Computed values

When Zr at the (20-21)[1-210] symmetric tilt grain boundary in hcp Ru (one solute atom per 0.72 nm²) is calculated with r²SCAN (remark: not checked against measurements; the host has moments that may be an artifact), the free-surface segregation energy from a substitutional site in bulk Ru (negative if bound) (solute at its most stable site on either fracture surface) is -1.69 eV.